Simulation summary

ωB97X-D3(BJ) gives gaseous B(allyl)Me2⁻ (doublet, anion of: (allyl)dimethylborane) (remark: the ion is at best metastable) a min. B-C distance (centre to ligand) of 1.637 angstrom, a center-to-ligand d$_{max}$(B–C) of 2.121 angstrom, a C–B–C angle of 112 deg, a smallest C-B-allyl angle of 115 degrees and a largest C-B-allyl angle of 133 degrees.
PBE0-D3(BJ) predicts that gaseous BMe2(nBu) has a minimum B-C distance from the central atom to a ligand of 1.568 angstrom, a r$_{max}$(B–C), central atom to ligand of 1.571 angstrom, an intrinsic atomic orbital charge on the central B of 0.40 e and a QTAIM charge on the central B of 2.00 e.
ωB97X-D3(BJ) gives gaseous BMe2(OH2)⁻ (singlet, in loosely held pieces, anion of: aquadimethylboron) a minimum B-C distance of 1.606 angstrom and a d(B–O) of 3.102 angstrom.